BH adlayer on the Mo(110) surface, in-plane cell area 1.12 nm² by optB88-vdW//rev-vdW-DF2 (remark: at best metastable in rev-vdW-DF2) → ΔEf per adsorbate at 23.2 nm^-2 vs. BH3(g) and H2(g), mean -1.25 eV
gaseous PMe2(SMe), name: (methanethiolato)dimethylphosphine by CCSD(T)//ωB97X-D3(BJ) (remark: not checked against measurements) → IE_v 8.58 eV, adiabatic ionization energy 7.79 eV
epitaxial Os strained to the in-plane lattice of Pt(111), 2 ML by r²SCAN+rVV10 (remark: the slab's magnetism may be an artefact) → Φ 5.37 eV, minimum first-layer–substrate Pt distance 2.71 Å, first-layer Bader charge per atom 0.22 e, magnitude of the Hirshfeld spin moment per top-layer atom 0.00 μ_B, d-band center of the topmost atomic layer (EF = 0) -1.85 eV
In-Ga-Zn oxide (amorphous, 5:1:6 metal atomic ratio), nearest metal to an H on metal at an O vacancy holding one H (charge -1; with two electrons trapped on metals) by r²SCAN ΔSCF (remark: not checked against measurements; a learned potential made the glass; most sites may ionize in a larger cell; some sites aren't minima in HSE06; some sites include a lasting rearrangement of the glass; most sites are probably less stable than at charge +1) → 1σ of the Ga 2p CLS (N = 4 sites with Ga as that atom) 0.29 eV
a free-standing (101) film of 8 cation layers cut from polar orthorhombic (Pca21) Hf0.5Zr0.5O2, polar axis c, Hf and Zr in alternate planes, with 2 H2O taken up on each face per 37 Å² cell by r²SCAN on r²SCAN+rVV10 geometries (remark: not checked against measurements; it may have no barrier to the lower form; sensitive to the arrangement of H; only metastable) → vacuum-level shift on going from the negatively to the positively polarised face -3.00 eV
the reaction Al(CH3)2Cl2* → Al(CH3)2Cl* + Cl* on Al/Co-terminated CoAl(110) by harmonic transition-state theory on r²SCAN+rVV10//rev-vdW-DF2 (remark: the same calculation in rev-vdW-DF2 missed its lab check on barriers; the slab's lower magnetic state isn't used) → log₁₀(k_−1/s⁻¹), reverse step, per site with θ = 1 for each reacting adsorbate, T = 300 °C 11.3
Xe + Hf system (two neutral atoms in free space), zero of energy at infinitely separated atoms, lowest electronic state obtained by scalar-relativistic MP2 (remark: not checked against measurements; lacks spin-orbit coupling, which matters here) → interaction energy at a separation of 1.2 Å 138.6 eV, interaction energy at a separation of 1.3 Å 95.98 eV, interaction energy at a separation of 1.4 Å 66.92 eV, interaction energy at a separation of 1.5 Å 46.34 eV, interaction energy at a separation of 1.6 Å 32.38 eV, interaction energy at a separation of 1.8 Å 16.14 eV
CH3C* → CH3* + C* on Ru(10-15) by rev-vdW-DF2 (remark: not checked against measurements) → ΔE of reaction with adsorbates at infinite separation -0.09 eV
HCHO adsorbed on α-cristobalite SiO2(101) with 2.4 OSiMe3 and 2.4 OH per nm², coverage 0.61 per nm², intact by r²SCAN+rVV10 (remark: distant slab atoms move, so it may depend on the cell's size; one of several forms of this termination; at best metastable, as a reacted form is lower in r2SCAN+rVV10) → adsorbate charge state from Bader charge analysis (net charge, electron gain negative) 0.02 e, adsorption-induced vacuum level shift -0.13 eV
a free-standing (011) film of 8 cation layers cut from polar orthorhombic (Pca21) HfO2, polar axis c, with 1 NH3 taken up on each face per 37 Å² cell by r²SCAN+rVV10 (remark: not checked against measurements; it may have no barrier to the lower form; only metastable) → mid-film polar off-centering as a proportion of bulk, measured along the bulk off-centering direction 67 %, magnitude of the in-plane cation–anion polar displacement at the film center 0.201 Å, cation off-centring towards the positive face, measured relative to the anions at the film centre 0.072 Å
SiOCN (amorphous, 11 at% H, model formula Si40O40N18C10H14), reaction Si-O + H2 → Si-H + H-O of one molecule with one Si-O bond, one site picked for a low-lying TS, d(Si–O) = 1.67 Å, ∠Si–O–Si = 158°, attacked Si bound to 3 O + 1 C, leaving O to 2 Si by r²SCAN+rVV10 (remark: the glass is a bond-switching model) → zero-point contribution to the precursor-state energy (referenced to the gas-phase molecule and pristine glass) 0.08 eV, ΔE_ZPE for the reaction (starting from the free gas and the empty glass) 0.28 eV
gas-phase reaction RuCpCl(CO)2 → RuCl(CO)2 + Cp by a collision-limit estimate on PBE0-D3(BJ) (remark: not checked against measurements) → log10 of an upper bound on the high-pressure rate constant in s⁻¹ at 200 °C -15.0, log10 of an upper bound on the high-pressure rate constant in s⁻¹ at 300 °C -8.7, log10 of an upper bound on the high-pressure rate constant in s⁻¹ at 400 °C -4.3
hydroxylated m-ZrO2(-111) with 4.5 bridging OH/nm², HfCl4 adsorbed on a full inhibitor layer of ethanol (bound by EtOH + OH* → C2H5O* + H2O; 4.5 per nm²), A = 1.33 nm² per cell by rev-vdW-DF2//r²SCAN+rVV10 (remark: not checked against measurements) → molecular E_ads, negative for exothermic adsorption -0.34 eV
diamond cubic Si [Fd-3m], B on Si's site next to Ga on Si's site, charge -1, spin 1/2, about C3v symmetry, nucleus: Si with 1 B at 2.05 Å and 3 Si at 2.39 to 2.40 Å, 2.05 Å from the atom with the most spin, mean of 3 alike by HSE (remark: probably depends on the cell's size; rough, as it's sensitive to the k-mesh; the isotropic part lacks core polarization) → Fermi-contact hyperfine coupling a for silicon-29 10.7 MHz, ²⁹Si anisotropic HFCC A_aniso (A∥ = A_iso + 2A_aniso) -1.48 MHz
cubic Sc4Ir7Si6 [Im-3m, #229], r2SCAN-relaxed structure by HSE → ⟨vF⟩ 4.16 ×10⁵ m/s
non-crystalline In-Ga oxide of metal composition In:Ga = 2:1, Ga atom (neighbours O at 1.84, 1.85, 1.85 and 1.95 Å; nearest metal In at 3.13 Å), no defects, quench #2 by LAK ΔSCF on r²SCAN geometries (remark: not checked against measurements; a learned potential made the glass) → Ga 2p core-level binding energy shift relative to the Ga average in the defect-free film 0.06 eV